First-principles data

Formula & Symmetry & Theory & Result \\
\hline
CsNi(SeO$_4$)$_2$ & R-3 & r2SCAN+U & average atomic basin volume of cesium from Bader analysis 37.3 Å^3; average atomic basin volume of nickel from Bader analysis 7.6 Å^3; average atomic basin volume of selenium from Bader analysis 8.4 Å^3; average atomic basin volume of oxygen from Bader analysis 15.4 Å^3 \\
C$_6$H$_8$N$_2$O$_4$ & P2$_1$/c & r2SCAN+rVV10 & average atomic basin volume of carbon from Bader analysis 8.3 Å^3; average atomic basin volume of hydrogen from Bader analysis 4.6 Å^3; average atomic basin volume of oxygen from Bader analysis 17.7 Å^3; average atomic basin volume of nitrogen from Bader analysis 14.4 Å^3 \\